[r2SCAN] Sc2SrSnO6 (space group #146): E_f = -3.1 eV per atom
[r2SCAN+SOC] Rb4PdPtH4 (space group Cmmm): E_f = -0.3 eV per atom
[r2SCAN+D4] Ag2CS3 (space group #11): E_f = 0.0 eV per atom
[optPBE-vdW] BaY2O3 (space group #12): E_f = -3.0 eV per atom